Relaxed structures from a DFT study of B on Ga's site at the Ga core of the 90° Shockley partial in GaAs (F-43m)

They can include metastable forms and reference structures, such as a clean host or a free molecule. Learned potentials proposed many of the starting structures, and made any amorphous part.

The defect in the dipole's cell (As288BGa287, charge +2), relaxed in r2SCAN:
576
Lattice="19.6274 -19.6999 0.0151 21.968 19.6999 -0.0305 0 0 16.0337" pbc="T T T"
As 20.44 -16.826 0.014
Ga 22.726 -15.992 0.017
As 15.679 -13.532 0.013
As 22.621 -13.537 0.01
Ga 18.001 -12.713 0.014
As 10.981 -10.259 0.025
As 17.968 -10.253 0.009
Ga 20.288 -9.437 0.006
As 20.324 -6.978 0.003
Ga 22.642 -6.154 -0.001
Ga 29.506 -6.201 0.015
Ga 8.624 -6.099 0.022
As 22.763 -3.693 -0.005
As 29.565 -3.744 0.009
As 8.551 -3.622 0.024
Ga 3.826 -2.864 0.02
As 18.529 -0.432 -0.007
Ga 1.14 0.418 0.022
Ga 14.446 0.645 0.019
As 35.449 2.823 0.004
As 7.599 2.892 -0.006
Ga 23.476 3.714 -0.012
Ga 37.76 3.709 -0.009
As 30.601 6.103 0.031
As 16.687 6.175 -0.009
As 23.583 6.168 -0.007
Ga 18.996 6.983 -0.012
Ga 25.917 6.983 0
Ga 32.939 6.951 0.002
As 19.017 9.429 -0.003
As 25.956 9.446 -0.002
Ga 14.427 10.198 0.018
Ga 21.319 10.262 -0.01
Ga 28.284 10.271 0.012
As 21.285 12.717 -0.011
As 28.269 12.744 -0.002
Ga 16.69 13.459 -0.013
Ga 23.59 13.544 -0.011
As 23.487 16.001 -0.018
Ga 18.856 16.795 -0.02
As 3.503 -0.409 0.078
Ga 8.005 0.445 0.082
Ga 30.588 3.617 0.084
As 14.405 12.636 0.063
Ga 31.877 -3.018 0.214
As 32.436 -0.628 0.725
Ga 11.071 0.669 1.606
As 34.731 -0.62 1.742
As 12.206 -3.573 1.849
Ga 12.164 -6.071 1.944
As 28.79 -0.476 1.945
Ga 24.325 0.428 1.928
As 10.89 3.043 1.908
Ga 8.696 6.999 1.926
As 16.987 -16.817 2.014
Ga 19.291 -15.986 2.019
As 19.17 -13.534 2.016
As 26.038 -13.498 1.993
Ga 14.472 -12.748 2.02
Ga 21.473 -12.714 2.013
As 14.465 -10.264 2.014
As 21.438 -10.26 2.008
As 28.307 -10.268 1.975
Ga 30.613 -9.513 1.993
Ga 9.815 -9.403 2.032
Ga 16.8 -9.442 2.016
Ga 23.737 -9.432 2.006
As 30.608 -7.087 2.001
As 16.84 -6.971 2.019
As 23.768 -6.98 2.002
As 9.823 -6.907 2.024
Ga 19.178 -6.16 2.008
Ga 26.073 -6.172 1.996
As 5.044 -3.663 2.03
As 19.304 -3.697 2.011
As 26.166 -3.716 1.993
Ga 35.111 -3.04 2.006
Ga 14.634 -2.881 1.962
Ga 21.644 -2.862 1.996
Ga 28.471 -2.933 2.009
As 15.085 -0.433 2.05
As 21.964 -0.413 1.981
Ga 17.452 0.422 1.997
Ga 39.289 0.43 1.971
As 4.237 2.871 2.009
As 17.688 2.87 1.987
As 24.632 2.873 1.982
Ga 34.159 3.57 2.01
Ga 20.013 3.702 1.988
Ga 27.009 3.67 1.994
Ga 6.476 3.77 1.985
Ga 13.199 3.788 2.009
As 27.086 6.138 1.998
As 34.102 6.071 1.998
As 13.25 6.21 1.985
As 20.118 6.153 1.994
Ga 29.435 6.94 2.041
Ga 15.56 6.973 2.004
Ga 22.434 6.989 1.996
As 15.574 9.408 2.018
As 22.472 9.446 1.997
As 29.461 9.428 2.016
Ga 17.867 10.234 2.003
Ga 24.79 10.274 1.999
As 17.833 12.681 2.003
As 24.77 12.736 1.996
Ga 20.12 13.521 1.995
Ga 27.089 13.572 2.003
As 20.013 15.974 1.984
Ga 22.295 16.815 1.983
As 21.983 19.273 1.984
Ga 32.893 -6.307 2.11
Ga 7.364 -2.79 2.067
Ga 4.691 0.432 2.07
As 31.709 2.77 2.137
As 32.859 -3.877 2.237
As 7.112 -0.328 2.222
Ga 31.036 0.395 2.452
As 11.692 -0.403 3.726
Ga 11.132 -2.826 3.927
As 38.096 -0.43 3.918
Ga 27.644 0.404 3.899
Ga 35.707 0.414 3.881
As 9.829 6.271 3.948
As 20.441 -16.827 4.022
Ga 22.727 -15.994 4.031
As 15.676 -13.541 4.021
As 22.617 -13.545 4.017
Ga 18 -12.721 4.019
Ga 24.902 -12.715 4.015
As 10.979 -10.265 4.031
As 17.97 -10.261 4.016
As 24.863 -10.273 4.007
Ga 27.158 -9.48 3.986
Ga 13.3 -9.392 4.008
Ga 20.289 -9.443 4.012
As 20.326 -6.985 4.009
As 27.16 -7.047 3.996
As 13.316 -6.897 3.987
Ga 29.469 -6.336 4.004
Ga 22.64 -6.157 4.005
Ga 15.672 -6.118 4.015
Ga 8.664 -6.03 4.038
As 29.463 -3.922 3.995
As 36.245 -3.769 4.03
As 22.758 -3.701 3.999
As 15.759 -3.642 4.02
As 8.673 -3.52 4.047
Ga 3.798 -2.878 4.025
Ga 18.145 -2.859 4.003
Ga 25.074 -2.877 3.994
As 3.476 -0.421 4.02
As 18.458 -0.409 4.05
As 25.341 -0.424 3.969
Ga 1.148 0.42 3.996
Ga 20.835 0.424 3.999
As 28.146 2.827 4.021
As 14.278 2.889 3.98
As 21.134 2.871 3.991
As 35.421 2.855 3.997
As 7.547 3 4.016
Ga 16.588 3.699 3.999
Ga 23.477 3.703 3.986
Ga 37.759 3.699 3.982
Ga 9.797 3.861 3.989
As 16.675 6.145 4.006
As 23.588 6.163 3.995
Ga 32.94 6.94 4.011
Ga 12.132 7.016 3.998
Ga 18.981 6.966 3.999
Ga 25.922 6.985 3.999
As 12.131 9.44 4
As 19.011 9.415 4.002
As 25.966 9.454 4
Ga 14.44 10.194 4.033
Ga 21.311 10.253 4.002
Ga 28.297 10.292 4.012
As 21.278 12.707 3.998
As 28.3 12.776 4.005
Ga 16.694 13.48 4.015
Ga 23.58 13.533 3.997
As 23.468 15.988 3.989
Ga 18.861 16.817 3.981
Ga 13.987 0.454 4.053
Ga 30.571 3.609 4.132
As 30.595 6.096 4.073
As 14.426 12.621 4.074
Ga 31.672 -3.046 4.24
Ga 8.052 0.621 4.359
As 31.156 -0.641 4.769
Ga 10.27 0.628 5.426
As 28.851 -0.626 5.756
As 34.788 -0.482 5.927
Ga 39.272 0.419 5.935
As 10.934 2.947 5.913
As 16.965 -16.827 6.021
Ga 19.277 -16 6.027
As 19.163 -13.545 6.025
As 26.035 -13.498 6.034
Ga 14.506 -12.698 6.025
Ga 21.469 -12.726 6.026
As 21.432 -10.27 6.018
As 14.478 -10.224 6.015
As 28.303 -10.241 6
Ga 30.609 -9.481 6.022
Ga 9.813 -9.403 6.035
Ga 16.812 -9.424 6.015
Ga 23.733 -9.447 6.013
As 30.607 -7.054 6.032
As 16.846 -6.96 6.007
As 23.757 -6.998 6.01
As 9.822 -6.91 6.039
Ga 19.182 -6.153 6.007
Ga 26.062 -6.208 6.004
Ga 12.163 -6.062 6.015
As 26.129 -3.761 6.004
As 4.999 -3.706 6.026
As 19.302 -3.694 5.998
As 12.21 -3.57 6.018
Ga 28.429 -3.031 5.981
Ga 21.642 -2.864 5.999
Ga 35.087 -2.946 6.016
Ga 7.299 -2.822 6.042
Ga 14.614 -2.788 6.047
As 21.952 -0.415 5.999
Ga 24.284 0.439 5.985
As 4.221 2.873 6.026
As 17.682 2.861 6.005
As 24.609 2.882 5.999
Ga 13.215 3.744 5.994
Ga 20.006 3.69 5.997
Ga 26.971 3.697 5.996
Ga 34.239 3.688 6.039
Ga 6.473 3.764 6.045
As 20.117 6.146 6.002
As 13.255 6.18 5.989
As 27.072 6.157 6.011
As 34.155 6.152 6.014
Ga 8.688 7.031 5.972
Ga 15.556 6.969 6.016
Ga 22.432 6.977 6
Ga 29.418 6.968 6.049
As 15.577 9.406 6.034
As 22.468 9.434 6.004
As 29.453 9.445 6.025
Ga 17.873 10.225 6.008
Ga 24.784 10.255 6.005
As 17.846 12.669 6.008
As 24.752 12.713 6.001
Ga 20.125 13.531 6.001
Ga 27.066 13.54 6.005
As 20.018 15.989 5.99
Ga 22.301 16.827 5.994
As 22.008 19.288 5.977
Ga 32.903 -6.29 6.088
As 6.742 -0.414 6.143
Ga 4.466 0.412 6.079
Ga 17.274 0.424 6.059
As 32.873 -3.858 6.169
As 14.862 -0.331 6.191
As 31.911 2.822 6.151
Ga 32.558 0.44 6.458
As 10.19 -0.376 7.707
Ga 10.807 -2.766 7.931
As 25.499 -0.422 7.921
Ga 27.897 0.418 7.888
Ga 35.943 0.388 7.884
Ga 9.842 3.8 7.916
As 20.434 -16.828 8.038
Ga 22.72 -15.998 8.042
As 15.68 -13.532 8.029
As 22.622 -13.541 8.032
Ga 18.002 -12.713 8.029
Ga 24.902 -12.684 8.032
As 10.979 -10.253 8.043
As 17.969 -10.252 8.021
As 24.878 -10.24 8.022
Ga 13.306 -9.403 8.026
Ga 20.288 -9.437 8.019
Ga 27.177 -9.431 8.008
As 20.324 -6.977 8.013
As 27.202 -6.986 8.014
As 13.339 -6.917 8.012
Ga 22.641 -6.153 8.012
Ga 29.508 -6.203 8.031
Ga 8.593 -6.115 8.044
Ga 15.693 -6.139 8.014
As 36.237 -3.794 8.004
As 15.813 -3.679 8.003
As 22.762 -3.692 8.004
As 29.566 -3.745 8.025
Ga 3.818 -2.862 8.045
Ga 18.175 -2.869 8.008
Ga 25.083 -2.864 8
As 18.492 -0.422 8.002
As 38.244 -0.436 7.971
Ga 20.827 0.424 7.989
As 35.45 2.824 8.022
As 7.622 2.868 8.006
As 21.133 2.87 8.003
As 28.182 2.857 7.977
As 14.344 2.99 8.007
Ga 23.469 3.709 8.003
Ga 37.761 3.709 8.008
Ga 16.629 3.752 8.01
As 30.601 6.104 8.047
As 9.831 6.225 7.957
As 16.707 6.184 8.015
As 23.578 6.163 8.01
Ga 12.129 6.997 7.988
Ga 19.004 6.993 8.009
Ga 25.911 6.976 8.017
Ga 32.939 6.955 8.019
As 12.133 9.421 7.999
As 19.025 9.438 8.015
As 25.947 9.437 8.015
Ga 14.431 10.211 8.038
Ga 21.323 10.267 8.009
Ga 28.273 10.259 8.03
As 21.287 12.721 8.007
As 28.249 12.725 8.017
Ga 16.694 13.466 8.005
Ga 23.59 13.546 8.008
As 23.483 16.001 8.001
Ga 18.86 16.799 7.998
As 8.505 -3.657 8.055
As 3.488 -0.41 8.142
Ga 1.134 0.416 8.062
Ga 7.894 0.383 8.135
Ga 30.587 3.618 8.1
As 14.409 12.647 8.081
Ga 31.878 -3.018 8.23
Ga 13.823 0.619 8.323
As 32.437 -0.628 8.741
Ga 11.581 0.659 9.427
As 34.732 -0.619 9.758
As 12.213 -3.498 9.915
Ga 24.332 0.429 9.933
As 10.953 2.993 9.9
As 16.986 -16.817 10.034
Ga 19.289 -15.986 10.04
As 19.169 -13.534 10.032
As 26.048 -13.524 10.02
Ga 14.471 -12.747 10.034
Ga 21.472 -12.713 10.03
As 14.465 -10.262 10.026
As 21.437 -10.258 10.023
As 28.304 -10.258 10.006
Ga 30.612 -9.506 10.015
Ga 16.802 -9.442 10.026
Ga 23.737 -9.43 10.022
As 30.607 -7.081 10.022
As 16.843 -6.973 10.021
As 23.767 -6.978 10.017
As 9.83 -6.894 10.04
Ga 19.179 -6.161 10.018
Ga 26.072 -6.17 10.013
Ga 12.163 -6.01 9.988
As 19.308 -3.699 10.012
As 26.164 -3.714 10.008
Ga 35.112 -3.039 10.024
Ga 21.646 -2.861 10.006
Ga 28.471 -2.933 10.024
Ga 14.665 -2.817 9.991
As 28.788 -0.476 9.958
As 21.977 -0.413 9.972
Ga 17.467 0.414 10.041
Ga 39.289 0.431 9.998
As 4.243 2.862 10.029
As 17.711 2.866 10.008
As 24.634 2.875 9.995
Ga 34.158 3.57 10.026
Ga 6.495 3.731 9.989
Ga 20.019 3.702 10.01
Ga 27.01 3.672 10.009
Ga 13.202 3.852 9.965
As 27.088 6.141 10.014
As 34.101 6.072 10.014
As 20.126 6.155 10.013
As 13.271 6.259 10.009
Ga 8.694 7.013 9.964
Ga 15.577 6.998 10.015
Ga 22.437 6.991 10.015
As 15.585 9.428 10.037
As 22.475 9.448 10.016
As 29.465 9.433 10.033
Ga 17.876 10.247 10.019
Ga 24.791 10.276 10.018
As 17.838 12.691 10.021
As 24.77 12.738 10.015
Ga 20.124 13.527 10.013
Ga 27.089 13.577 10.023
As 20.016 15.979 10.003
Ga 22.296 16.817 10.004
As 21.982 19.274 10.022
Ga 9.819 -9.391 10.05
Ga 32.893 -6.304 10.129
As 5.043 -3.658 10.052
Ga 7.355 -2.756 10.098
As 15.165 -0.409 10.079
Ga 4.727 0.425 10.134
Ga 29.437 6.944 10.058
As 31.708 2.771 10.153
As 32.859 -3.873 10.255
As 7.15 -0.301 10.348
Ga 31.034 0.395 10.466
As 38.087 -0.431 11.937
As 11.575 -0.199 11.897
Ga 27.644 0.405 11.913
Ga 35.701 0.413 11.898
As 14.288 2.883 11.94
Ga 9.83 3.826 11.913
As 20.447 -16.824 12.042
Ga 22.734 -15.992 12.042
As 15.676 -13.543 12.034
As 22.616 -13.543 12.035
Ga 17.998 -12.72 12.033
Ga 24.902 -12.717 12.024
As 10.981 -10.264 12.046
As 17.97 -10.261 12.028
As 24.862 -10.273 12.023
Ga 27.155 -9.472 12.01
Ga 13.303 -9.394 12.021
Ga 20.288 -9.442 12.027
As 20.326 -6.984 12.021
As 27.157 -7.041 12.017
As 13.327 -6.9 11.998
Ga 29.467 -6.334 12.024
Ga 22.639 -6.154 12.019
Ga 15.688 -6.137 12.025
As 29.46 -3.92 12.013
As 36.244 -3.77 12.048
As 15.794 -3.672 12.015
As 22.758 -3.697 12.011
Ga 3.803 -2.875 12.044
Ga 18.175 -2.872 12.018
Ga 25.074 -2.873 12.009
Ga 11.127 -2.667 11.974
As 18.571 -0.429 12.032
As 25.341 -0.42 11.981
Ga 1.16 0.424 12.031
Ga 13.967 0.44 12.02
Ga 20.908 0.424 12.011
As 28.147 2.828 12.037
As 21.154 2.875 12.009
As 35.419 2.855 12.014
As 7.59 2.961 12.026
Ga 16.587 3.698 11.996
Ga 23.49 3.709 12.005
Ga 37.757 3.698 11.999
As 16.68 6.144 12.016
As 9.846 6.244 11.965
As 23.596 6.168 12.012
Ga 32.94 6.94 12.027
Ga 12.132 7.026 12.01
Ga 18.983 6.969 12.014
Ga 25.928 6.991 12.016
As 12.13 9.447 12.024
As 19.014 9.417 12.019
As 25.972 9.46 12.017
Ga 14.439 10.196 12.049
Ga 21.313 10.255 12.02
Ga 28.303 10.3 12.028
As 21.28 12.709 12.017
As 28.311 12.785 12.021
Ga 16.693 13.481 12.034
Ga 23.583 13.537 12.016
As 23.472 15.991 12.01
Ga 18.859 16.817 12
Ga 8.677 -6.016 12.05
As 8.693 -3.508 12.059
As 3.494 -0.418 12.068
Ga 30.57 3.61 12.148
As 30.595 6.097 12.09
As 14.426 12.622 12.093
Ga 31.67 -3.045 12.258
Ga 8.355 0.662 12.524
As 31.153 -0.64 12.786
B 10.395 0.745 13.376
As 28.848 -0.624 13.774
As 10.869 2.759 13.836
As 34.782 -0.483 13.944
Ga 13.144 3.664 13.908
As 16.965 -16.825 14.037
Ga 19.277 -15.997 14.042
As 19.16 -13.542 14.042
As 26.04 -13.495 14.042
Ga 14.507 -12.705 14.038
Ga 21.465 -12.722 14.039
As 21.429 -10.267 14.034
As 14.483 -10.235 14.024
As 28.305 -10.249 14.015
Ga 30.608 -9.482 14.043
Ga 16.816 -9.433 14.032
Ga 23.729 -9.443 14.025
As 16.856 -6.972 14.023
As 23.754 -6.993 14.025
As 9.834 -6.907 14.05
Ga 19.189 -6.161 14.026
Ga 26.058 -6.202 14.023
Ga 12.178 -6.071 14.021
As 26.126 -3.756 14.022
As 5.018 -3.694 14.041
As 19.319 -3.703 14.019
As 12.241 -3.576 13.993
Ga 28.426 -3.029 13.999
Ga 14.659 -2.873 14.046
Ga 21.656 -2.865 14.02
Ga 35.084 -2.947 14.034
Ga 7.329 -2.83 14.044
As 15.071 -0.42 14.02
As 21.983 -0.417 14.027
Ga 17.452 0.424 14.019
Ga 24.306 0.44 14.01
Ga 39.263 0.42 13.951
As 4.243 2.885 14.036
As 17.696 2.871 14.006
As 24.618 2.885 14.019
Ga 20.024 3.7 14.012
Ga 26.977 3.7 14.015
Ga 6.496 3.77 14.026
As 13.224 6.12 13.995
As 34.154 6.15 14.03
As 20.124 6.153 14.017
As 27.077 6.161 14.028
Ga 15.53 6.936 14.015
Ga 8.695 7.021 13.971
Ga 22.44 6.983 14.017
As 15.563 9.381 14.048
As 22.473 9.439 14.021
As 29.458 9.45 14.041
Ga 17.862 10.21 14.022
Ga 24.791 10.262 14.022
As 17.84 12.658 14.024
As 24.762 12.722 14.019
Ga 20.119 13.525 14.018
Ga 27.08 13.55 14.019
As 20.014 15.984 14.008
Ga 22.298 16.824 14.011
As 21.996 19.284 13.992
Ga 9.819 -9.402 14.052
As 30.605 -7.054 14.052
Ga 32.901 -6.292 14.106
Ga 4.554 0.434 14.086
Ga 34.237 3.687 14.056
Ga 29.422 6.971 14.067
As 32.87 -3.859 14.187
As 6.872 -0.404 14.151
As 31.909 2.821 14.168
Ga 32.554 0.44 14.475
As 10.422 -0.251 15.453
Ga 10.867 -2.737 15.881
Ga 27.899 0.418 15.911
Ga 35.937 0.388 15.899
Ga 9.835 3.748 15.857
As 9.837 6.183 15.947
Ga 24.897 -12.675 16.034
As 24.876 -10.233 16.032
Ga 13.313 -9.425 16.035
Ga 27.177 -9.431 16.019
As 27.201 -6.986 16.029
As 13.351 -6.947 16.01
Ga 15.703 -6.164 16.032
As 36.233 -3.799 16.02
As 15.834 -3.701 16.027
Ga 18.196 -2.881 16.027
Ga 25.084 -2.863 16.022
As 25.503 -0.421 15.951
As 38.236 -0.44 15.985
Ga 20.86 0.425 16.016
As 21.138 2.872 16.021
As 28.184 2.856 15.996
As 14.278 3.016 15.99
Ga 16.632 3.745 16.009
Ga 12.126 6.971 15.992
As 12.131 9.399 16.014
